Simulation summary

formula; symmetry; case; theory; remark; total manganese spin population [electrons]; total oxygen spin population [electrons]; total zirconium spin population [electrons]
monoclinic ZrO2; P21/c; Mn on Zr's site, charge +2, spin 1/2, about C1 symmetry; PBEsol on HSE06 geometries; "the ground state is unsure; may be spin-contaminated"; 2.55; -1.64; 0.09